DFT results

Task: estimate the LAK on r²SCAN geometries result for an O atom (neighbours Ga at 1.90 Å (which has 5 O), Zn at 2.03 Å (5 O), In at 2.08 Å (4 O); 2.6 Å from the defect) at an O vacancy holding one H (charge +1; as H on metal; the missing O was bonded to 2 In, 1 Ga and 1 Zn; nearest metals In at 2.0 Å, Zn at 2.1 Å, Ga at 2.2 Å, In at 2.8 Å and Zn at 3.2 Å) in amorphous InGaZnO4 (remark: such values missed their lab check; a learned potential made the glass).
Answer: ¹⁷O quadrupole coupling C_Q (eQV_zz/h) 4.34 MHz and η (EFG) 0.58

Task: estimate the harmonic transition-state theory on RPBE//rev-vdW-DF2 result for CH3CCH2(ads) → CH2CCH2(ads) + H(ads) on Ni-terminated δ-Ni2Si(100) (axes b < a < c).
Answer: log10 of the rate constant of the forward reaction in s⁻¹ at 200 °C 3.6, log10 of the rate constant of the forward reaction in s⁻¹ at 300 °C 5.2, log10 of the rate constant of the forward reaction in s⁻¹ at 400 °C 6.4 and log₁₀(k_−1/s⁻¹), reverse step, per site with θ = 1 for each reacting adsorbate, T = 300 °C 7.6

Task: estimate the rev-vdW-DF2 result for the cyclic adsorbate cyclo[C(CHC)CHCHCHCH] on a Co(0001) slab (remark: this method missed its lab check).
Answer: formation energy ΔEf with respect to gaseous CH4 and H2 6.88 eV

Task: estimate the optB88-vdW//r²SCAN+rVV10 result for the reaction BCl3 → BCl2* + Cl* on Si(100)-(2×1), with one H on each dimer atom (1.18 nm² cell) (remark: not checked against measurements).
Answer: reaction energy to the adsorbed products relative to the separated reactants (annealed surface) -0.34 eV

Q: What does PBE0-D3(BJ) give for the gas-phase reaction Co(acac)(CO)2 → Co(acac)(CO) + CO (acac: acetylacetonato) (remark: a ground state's spin is unsure)?
A: The Co-C bond length to the leaving ligand in the reactant is 1.844 Å, the Wiberg-Mayer bond order to the leaving group (total) is 0.73, the relaxed force constant of the bond that breaks is 180 N/m, the Q_Bader(L), L = leaving ligand, reactant geometry is -0.16 e and the De to unrelaxed fragments is 127 kJ/mol.

Task: estimate the r²SCAN + T-matrix result for the N vacancy in hexagonal InN (q = +3) (remark: not checked against measurements; the defect's scattering is probably a little low; a weak resonance can come from the cell's size; a lower structure may have been missed; this charge state may not be the stable one).
Answer: ν_res for phonon scattering 1.8 THz

Q: What does binary-encounter-Bethe (BEB) theory on Hartree-Fock orbitals with an ωB97M-V threshold give for gaseous SnMe(NMe2)2 (name: bis(dimethylamido)(methyl)tin) (remark: not checked against measurements; its ionization threshold is unsure)?
A: The rate coefficient for ionization by electron impact (Maxwell–Boltzmann distribution, k_BT_e = 2 eV) is 1.1e-15 m³/s, the rate coefficient for ionization by electron impact (Maxwell–Boltzmann distribution, k_BT_e = 3 eV) is 6.2e-15 m³/s, the rate coefficient for ionization by electron impact (Maxwell–Boltzmann distribution, k_BT_e = 5 eV) is 3.4e-14 m³/s and the rate coefficient for ionization by electron impact (Maxwell–Boltzmann distribution, k_BT_e = 10 eV) is 1.6e-13 m³/s.

Q: What does r²SCAN+rVV10 give for an antipolar Pbca HfO2 (001) slab in vacuum (8 cation layers) (clean slab, indexed to a 10.0 × 5.2 × 5.0 Å bulk cell) (remark: this method missed its lab check)?
A: The cation interlayer relaxation Δd_1,2 vs. bulk (counted from the surface inward, top and bottom averaged) is -9.8 %, the cation interlayer relaxation Δd_2,3 vs. bulk (counted from the surface inward, top and bottom averaged) is 1.9 %, the cation interlayer relaxation Δd_3,4 vs. bulk (counted from the surface inward, top and bottom averaged) is -0.1 % and the cation interlayer relaxation Δd_4,5 vs. bulk (counted from the surface inward, top and bottom averaged) is 0.1 %.

Task: estimate the DD-RSH-CAM result for interstitial Ru in 2H-MoS2 (P63/mmc) (remark: a lower state may be missing; less sure for a partly filled d or f shell; a charge may not be stable; this method missed its lab check).
Answer: (2+/+) thermodynamic transition level above the valence band edge 0.43 eV, (2+/+) thermodynamic transition level below the conduction band edge 1.04 eV, (+/0) thermodynamic transition level above the valence band edge 0.58 eV, (+/0) thermodynamic transition level below the conduction band edge 0.89 eV, (−/2−) thermodynamic transition level above the valence band edge 1.28 eV and (−/2−) thermodynamic transition level below the conduction band edge 0.19 eV

Q: What does TASK give for O vacancy with 2 added H atoms near the amorphous HfO2/amorphous SiO2 interface (a-HfO2 side of interface 1, d = 0.3 Å) (remark: one site in one model; the passivant doesn't stay bonded at the defect; a nearby site is lower; a lower state of another sort isn't counted; an unsure charge correction; the same calculation in HSE06 missed its lab check)?
A: The thermodynamic charge-state transition energy (+4/+2) measured from the valence band top of amorphous HfO2 is 1.63 eV.

Q: What does r²SCAN+rVV10 give for α-cristobalite SiO2(101) with 4.9 Si-CH3 per nm² and adsorbed C2H6 (non-dissociative adsorption, θ = 0.61 nm⁻²) (remark: not checked against measurements)?
A: The adsorption energy E_ads (negative = exothermic) is -0.19 eV.

Task: estimate the HSE06 on r²SCAN geometries result for Ge (Fd-3m) with Bi on 0.781% of the Ge sites (3.4×10²⁰ cm⁻³) (periodic array of neutral dopants, at the undoped r2SCAN lattice, no spin-orbit coupling, conduction band edge taken at L) (remark: not checked against measurements).
Answer: energy of the zone-centre electron valley measured from the conduction-band edge, without doping -0.041 eV, doping-induced shift of the Γ valley relative to the conduction band edge 0.009 eV, energy of the Δ valley (0.81 of the way from Γ to X) above the conduction band minimum in the undoped host 0.322 eV and change with doping in the height above the conduction band edge of the valley lying 0.81 of the way from Γ to X 0.007 eV

Task: estimate the PBEsol + transition-state theory with r²SCAN vibrations result for W_Al–V_Al defect complex in Al5W (P6_322) (remark: the same calculation in r2SCAN missed its lab check on diffusion in compounds; a lower path may exist).
Answer: lg D of the migrating defect in the [001] direction (c axis), D in cm² s⁻¹, 300 °C -22.0

Task: estimate the r²SCAN on PBEsol geometries result for randomly distributed substitutional C on Si sites in TiSi2 (Fddd) (Si-site fraction 4%, overall site fraction 2.9/100).
Answer: estimated relative weight of Ti states in the Fermi-level PDOS 82 %, estimated relative weight of Si states in the Fermi-level PDOS 17 % and estimated relative weight of C states in the Fermi-level PDOS 1 %

Q: What does HSE06 on r²SCAN geometries give for an O atom (bonded to 1 In and 2 Ga; 3.25 Å from the defect) at an O vacancy (charge 0; the missing O was bonded to 2 In and 1 Ga; nearest metals Ga at 1.6 Å, In at 1.7 Å, In at 2.2 Å, Zn at 3.8 Å and In at 3.9 Å) in a-InGaZnO (In:Ga:Zn = 2:1:1) (remark: such values missed their lab check; a learned potential made the glass)?
A: The ¹⁷O quadrupole coupling C_Q (eQV_zz/h) is 4.78 MHz.

Q: What does rev-vdW-DF2 give for 1H-NbS2 monolayer, free-standing, with one top-side S point vacancy and one Cs atom (adsorption site on approach from below) (remark: the same calculation in r2SCAN+rVV10 missed its lab check)?
A: The out-of-plane position relative to the sheet center plane is -4.11 Å.

Q: What does PBEsol on HSE06 geometries give for a complex of a germanium atom occupying an indium lattice site and the fluorine interstitial in bixbyite In2O3 (charge +1, spin 1/2, on the In site with 6 O at a mean 2.18 Å, about C1 symmetry, nucleus: In with 6 O at 2.12 to 2.28 Å, 3.55 Å from the atom with the most spin) (remark: a lower, rearranged state exists)?
A: The indium-115 quadrupole coupling constant eQV_zz/h is 141 MHz and the Voronoi spin population of the atom is -0.002 electrons.

Task: estimate the LDA result for polar Pca2₁ Hf0.5Zr0.5O2 containing Ga on 12.5% of cation sites together with compensating O-site vacancies on 3.12% of O sites ((001) film, 0% epitaxial strain, one Hf14Zr14Ga4O62 SQS supercell) (remark: not checked against measurements).
Answer: unit-cell edge length a 5.192 Å, lattice constant b 4.975 Å and c 5.013 Å

Task: estimate the LDA result for Si-substituted Pbca ZrO2 (antipolar orthorhombic), Si/(all cations) = 12.5% (cell and ions relaxed to zero stress, single Zr28Si4O64 SQS cell) (remark: not checked against measurements).
Answer: computed bandgap energy (counting any defect levels) 3.4 eV

Task: estimate the transition-state theory on ωB97M-V//r²SCAN+rVV10 result for the reaction N-H* + HfCp(NMe2)3 → N-Hf(C5H5)(NMe2)2* + HNMe2 (HfCp(NMe2)3 = (cyclopentadienyl)tris(dimethylamido)hafnium) at a full inhibitor layer of 2,2,6,6-tetramethyl-3,5-heptanedione (enol) (bound by Hthd + NH2* → C11H19O2* + NH3; 1.7 per nm²) on a-Si3N4 surface bearing 4.3 NH2 groups and 4.3 NH groups per nm² (1.16 nm² surface unit cell, gas-phase pressure of 10 Pa) (remark: not checked against measurements; from a constrained structure, not a true saddle; its edge-sharing tetrahedra may be unusually reactive; one patch of a glass that a learned potential made; the slab has a lower form; with estimated vibrations).
Answer: Arrhenius parameter Ea for the rate constant from the adsorbed state at 250 °C 7.11 eV, log10[k(250 °C)/s⁻¹] for the adsorbed precursor state reacting -57.5 and log10 γ (γ = reaction probability per collision) at 250 °C -69.5

Q: What does TASK give for an O vacancy near the interface of amorphous Al2O3 on amorphous In3GaZn2O8 (2.8 Å into the amorphous In3GaZn2O8 from interface 2, at a site bonded to 1 Ga + 1 In + 1 Zn) (remark: one site in one model; a metastable level in HSE06; the glass itself may hold the carrier; includes a wider rearrangement of the stack; not converged with the cell's size; the same calculation in HSE06 missed its lab check)?
A: The thermodynamic charge-state transition energy (+1/0) measured from the valence band top of amorphous In3GaZn2O8 is 1.52 eV.

Task: estimate the r²SCAN result for an In atom (with a share of the trapped electrons; neighbours O at 2.06, 2.21, 2.29 and 2.31 Å; nearest metal Zn at 2.61 Å; 2.68 Å from the defect) at interstitial H (charge -1; as a hydroxyl; nearest metals Zn at 2.4 Å, Zn at 2.6 Å, Zn at 2.6 Å, Ga at 2.7 Å and In at 2.7 Å) in a-InGaZnO (In:Ga:Zn = 1:1:4) (remark: such values missed their lab check, which had only other elements; a learned potential made the glass; the structure isn't a minimum in HSE06; it may ionize in a larger cell; metals trap two of the electrons, and in HSE06 such forms are almost never as stable as charge +1).
Answer: C_Q(¹¹⁵In) -351 MHz and η (EFG) 0.38

Task: estimate the B3LYP-D4/C-PCM result for the second transition state for Si-N bond cleavage in the silicon nitride cluster model SiF3-NHSi(OH)3 by HF in water (3 further explicit waters, etchant at 1 mol/L, associative path; at this point: H transfer).
Answer: Si(central)–N(leaving) bond length 1.795 Å and absolute value of the imaginary frequency 974 cm-1

Q: What does r²SCAN on r²SCAN+rVV10 geometries give for reacted GeCl4 (split into Cl3Ge (on Al and O) and Cl (on Al)) on bare alpha-Al2O3 (0001) (θ = 0.73 nm⁻²) (remark: other products may be lower)?
A: The adsorption-induced vacuum level shift ΔE_vac (relative to the surface without adsorbate) is 0.71 eV.